First-principles data

Within r²SCAN with HSE06 band edges, F substituting for Se in ordered BeTe0.6Se0.4 (space group I-4m2) is found to have an unpaired electron number in the q = +1 state of 0.00, an unpaired electron number in the q = 0 state of 1 and an unpaired electron number in the q = -1 state of 0.00.
Cl substituting for O in ordered Hf0.25Ti0.75O2 (space group P-1) (site multiplicity 2, Wyckoff letter i, coordinates 0.42, 0.63, 0.65) was studied in r²SCAN with HSE06 band edges (remark: further charges may be stable), where its unpaired electron number in the q = +1 state equals 0.00 and its unpaired electron number in the q = 0 state equals 1.
Ce substituting for Mg in MgMoO4·H2O (space group P-1) was studied in r²SCAN with HSE06 band edges (remark: further charges may be stable), where its unpaired electron number in the q = +2 state equals 0.00, its unpaired electron number in the q = +1 state equals 1, its unpaired electron number in the q = 0 state equals 2 and its unpaired electron number in the q = -1 state equals 3.
Within r²SCAN+rVV10 with HSE06 band edges, Fe substituting for Al in CdAl4Sb4S (space group R3m) (3a site at (0, 0, 0.39)) is found to have an unpaired electron number in the q = 0 state of 5 and an unpaired electron number in the q = -1 state of 4.